First-principles data

monoclinic CdCrF5 (C2/c, #15) | HSE | max abs(m) in Cr atomic spheres: 2.40 Bohr magnetons
tetragonal Fr2PdBr5 (P4/mmm, #123) | HSE | max abs(m) in Pd atomic spheres: 0.38 Bohr magnetons